Computed values

* a-HfAl2O5, one Ne atom, at one cell's bottleneck, in a ring of 3 Al, 1 Hf and 4 O atoms, centred 2.01 Å from the nearest atom of the undisturbed glass, closest contact Ne to O 2.18 Å: r2SCAN on r2SCAN+rVV10 geometries (remark: not checked against measurements; a learned potential made the glass; bonds of the glass change) permeation activation energy EP (maximum along the most favorable pathway through the glass, measured from the free gas) 2.48 eV, percolation barrier for diffusion through the glass, measured from the deepest site 2.16 eV
* a-Y2O3, one triplet O2 molecule, at one cell's bottleneck, in a ring of 4 Y and 4 O atoms, centred 1.74 Å from the nearest atom of the undisturbed glass, closest contact O to O 2.08 Å: r2SCAN+rVV10 (remark: not checked against measurements; a learned potential made the glass; the search can miss sites where the gas takes an electron or reacts; for the intact gas, which may also react with the glass; the gas is partly an ion, which semilocal DFT favours; some of the gas's spin passes to the glass; the barrier is only a lower bound for its path) permeation activation energy EP (maximum along the most favorable pathway through the glass, measured from the free gas) 1.47 eV, percolation barrier for diffusion through the glass, measured from the deepest site 1.55 eV, ZPE-corrected minus uncorrected permeation barrier 0.04 eV
* a-Al3O3N, one N2 molecule, at one cell's bottleneck, in a ring of 5 Al, 1 N and 4 O atoms, centred 1.27 Å from the nearest atom of the undisturbed glass, closest contact N to Al 2.04 Å: r2SCAN+rVV10 (remark: not checked against measurements; a learned potential made the glass; bonds of the glass change; for the intact gas, which may also react with the glass; the gas is partly an ion, which semilocal DFT favours; one of the path's saddles is unconfirmed, so the barrier may be too low; a lower path may be missing) permeation activation energy EP (maximum along the most favorable pathway through the glass, measured from the free gas) 5.31 eV, percolation barrier for diffusion through the glass, measured from the deepest site 3.06 eV, ZPE-corrected minus uncorrected permeation barrier 0.08 eV
* amorphous GeO2, one He atom: PBE0-D3(BJ) on r2SCAN+rVV10 geometries (remark: not checked against measurements; a learned potential made the glass) permeation energy barrier ΔE_perm (top of the easiest pathway through the glass, with the free gas as zero), median value for 5 cells 0.20 eV, activation energy for diffusion, from the most stable site to the top of the easiest path through the glass (median of 5 cells) 0.24 eV
* a-TiSi2O6, one NH3 molecule, at one cell's bottleneck, in a ring of 3 Ti, 3 Si and 6 O atoms, centred 1.84 Å from the nearest atom of the undisturbed glass, closest contact H to O 2.00 Å: r2SCAN on r2SCAN+rVV10 geometries (remark: not checked against measurements; a learned potential made the glass) permeation activation energy EP (maximum along the most favorable pathway through the glass, measured from the free gas) 0.56 eV, percolation barrier for diffusion through the glass, measured from the deepest site 1.39 eV
* a-Hf2Si2O5N2, one Ar atom, at one cell's bottleneck, in a ring of 4 Hf, 1 Si and 5 O atoms, centred 1.85 Å from the nearest atom of the undisturbed glass, closest contact Ar to Hf 2.42 Å: rev-vdW-DF2 on r2SCAN+rVV10 geometries (remark: not checked against measurements; a learned potential made the glass; bonds of the glass change) permeation activation energy EP (maximum along the most favorable pathway through the glass, measured from the free gas) 4.49 eV, percolation barrier for diffusion through the glass, measured from the deepest site 3.53 eV
* a-GeSe2, one CO2 molecule, closest guest–host pair O···Se at 2.83 Å, in one cell's bottleneck centred 2.42 Å from the nearest atom of the glass without the guest: r2SCAN+rVV10 (remark: not checked against measurements; a learned potential made the glass) permeation activation energy EP (maximum along the most favorable pathway through the glass, measured from the free gas) 0.73 eV, percolation barrier for diffusion through the glass, measured from the deepest site 1.00 eV, ZPE-corrected minus uncorrected permeation barrier 0.02 eV
* a-Na2Si2O5, one triplet O2 molecule, at one cell's bottleneck, in a ring of 2 Na, 5 Si and 7 O atoms, centred 2.02 Å from the nearest atom of the undisturbed glass, closest contact O to O 2.37 Å: r2SCAN+rVV10 (remark: not checked against measurements; a learned potential made the glass; bonds of the glass change; the search can miss sites where the gas takes an electron or reacts; a lower path may be missing) permeation activation energy EP (maximum along the most favorable pathway through the glass, measured from the free gas) 1.53 eV, percolation barrier for diffusion through the glass, measured from the deepest site 1.80 eV, ZPE-corrected minus uncorrected permeation barrier 0.06 eV
* a-As2Se3, one CO molecule, closest guest–host pair C···Se at 3.00 Å, in one cell's bottleneck centred 2.23 Å from the nearest atom of the glass without the guest: rev-vdW-DF2 on r2SCAN+rVV10 geometries (remark: not checked against measurements; a learned potential made the glass; a lower path may be missing) permeation activation energy EP (maximum along the most favorable pathway through the glass, measured from the free gas) 0.74 eV, percolation barrier for diffusion through the glass, measured from the deepest site 0.83 eV
* a-SnO2, one triplet O2 molecule, at one cell's bottleneck, in a ring of 5 Sn and 5 O atoms, centred 1.64 Å from the nearest atom of the undisturbed glass, closest contact O to O 2.04 Å: PBE0-D3(BJ) on r2SCAN+rVV10 geometries (remark: not checked against measurements; a learned potential made the glass; the search can miss sites where the gas takes an electron or reacts; the gas is partly an ion, which semilocal DFT favours; some of the gas's spin passes to the glass; a lower path may be missing) permeation activation energy EP (maximum along the most favorable pathway through the glass, measured from the free gas) 4.29 eV, percolation barrier for diffusion through the glass, measured from the deepest site 3.04 eV
* a-Nb2O5, one triplet O2 molecule, bottleneck geometry for a single cell: centre to nearest atom of the empty glass 1.9 Å, shortest guest–glass separation O···O 2.32 Å: r2SCAN on r2SCAN+rVV10 geometries (remark: not checked against measurements; a learned potential made the glass; the search can miss sites where the gas takes an electron or reacts; what the saddle joins is unconfirmed; the top is approximate, as no saddle converged) permeation activation energy EP (maximum along the most favorable pathway through the glass, measured from the free gas) 2.38 eV, percolation barrier for diffusion through the glass, measured from the deepest site 2.18 eV
* a-GeS2, one CH4 molecule, closest guest–host pair H···S at 2.37 Å, in one cell's bottleneck centred 2.38 Å from the nearest atom of the glass without the guest: r2SCAN on r2SCAN+rVV10 geometries (remark: not checked against measurements; a learned potential made the glass; the top is approximate, as no saddle converged) permeation activation energy EP (maximum along the most favorable pathway through the glass, measured from the free gas) 1.13 eV, percolation barrier for diffusion through the glass, measured from the deepest site 1.09 eV
* a-Ga2O3, one Kr atom: PBE0-D3(BJ) on r2SCAN+rVV10 geometries (remark: not checked against measurements; a learned potential made the glass; in some cells a lower path may be missing, or the barrier is only a lower bound for its path) permeation energy barrier ΔE_perm (top of the easiest pathway through the glass, with the free gas as zero), median value for 5 cells 4.78 eV, activation energy for diffusion, from the most stable site to the top of the easiest path through the glass (median of 5 cells) 3.52 eV
* a-La2Si2O7, one N2 molecule, closest guest–host pair N···O at 2.44 Å, in one cell's bottleneck centred 1.68 Å from the nearest atom of the glass without the guest: r2SCAN on r2SCAN+rVV10 geometries (remark: not checked against measurements; a learned potential made the glass; bonds of the glass change; what the saddle joins is unconfirmed; the barrier is only a lower bound for its path; one of the path's saddles is unconfirmed, so the barrier may be too low) permeation activation energy EP (maximum along the most favorable pathway through the glass, measured from the free gas) 2.52 eV, percolation barrier for diffusion through the glass, measured from the deepest site 1.84 eV